Simulation summary

We ran GAM on orthorhombic ordered LaAu₂ZnAl₀.₅Ga₀.₅ (space group C222) ([100], [010] shear strain component = +5.4%) (remark: doubtful: the k-mesh, or the interpolation on it, may be too coarse) and found that its density of states within about 0.2 eV of the Fermi level is 0.716 states/eV per atom.

When tetragonal Hf₂Ge (space group I4/mcm) (uniaxial ε_[110] = +3%, ε_⊥ = 0) is calculated with r2SCAN, the density of states within about 0.2 eV of the Fermi level is 0.381 states/eV per atom and the uniaxial stress, positive in tension is 7.023 GPa.

When cubic CrCo₃S₄ (space group P-43m) (+2% equibiaxial strain in (001), other strain components zero) is calculated with PBEsol (remark: doubtful: the average over energy may be far from the value at the Fermi level itself, and can even change the other way), the density of states within about 0.2 eV of the Fermi level is 0.899 states/eV per atom.

We ran r2SCAN on trigonal ordered Cd₀.₅Zn₀.₅SiO₃ (space group P3m1) and found that its formation energy is -1.80 eV per atom.